We ran r²SCAN+U on F4 La1 Rb1 (space group R-3m) and found that its magnetization M is 0.0 Bohr magnetons per atom.
When Au3 Ni1 Pb4 Sc4 (space group I-42m) is calculated with r2SCAN, the magnetization M is 0.0 Bohr magnetons per atom.